| compound | space group | system | functional | remark | ΔE_sub [eV] |
|---|---|---|---|---|---|
| rock-salt YN | - | Pd at the Y position, 1 in 16 | r2SCAN+rVV10 | - | 6.5 |
| delafossite AgInO2 | R-3m, #166 | W at the Ag position, 1 in 7 | r²SCAN | doubtful: the run may have ended in a false, metastable or unconverged electronic or spin state | 2.4 |
| Zr3AlN | Cmcm | Ta substituting for Zr (14-fold site), 1 in 18 | SevenNet-0 (machine-learned potential) | - | 0.6 |
| NiAl2O4 | I4_1/amd, #141 | Pd at the Al position, 1 in 8 | r²SCAN | doubtful: it includes the strain energy of another functional's geometry | 5.6 |
| MgAu6Ag | P-6m2, #187 | Li at the Au position (site 2 of 2), 1 in 18 | MACE-MPA-0 (machine-learned potential) | - | -0.9 |
| Mg3BN3 | P4/mmm, #123 | In at the Mg position (4-fold site), 1 in 24 | HSE06 | - | 2.8 |
| Sc3NiGa2Al3 | P31m, #157 | Cd at the Ga position, 1 in 6 | AM05 | doubtful: it includes the strain energy of another functional's geometry | 1.3 |
| Mg5IrPd4 | P4/mmm, #123 | Ni at the Ir position, 1 in 4 | PET-OMat-S (machine-learned potential) | - | 0.3 |
| TiCu6Al6 | C2/m, #12 | Zn at the Al position (site 2 of 3), 1 in 12 | PET-OMat-S (machine-learned potential) | - | 0.4 |
| Ir2Co2PtAl5 | P-1 | Si substituting for Al (next to 6 Al, 3 Co, 4 Ir and 1 Pt), 1 in 15 | r²SCAN | - | 0.7 |
| Nb5CrCN5 | Pm, #6 | Bi at the Nb position (site 5 of 5), 1 in 10 | PBEsol | not the ground state | 6.4 |
| MnCoPd3Ni3 | P4mm | Zn substituting for Ni (next to 2 Co, 2 Mn, 6 Ni and 2 Pd), 1 in 12 | MACE-MPA-0 (machine-learned potential) | - | -0.4 |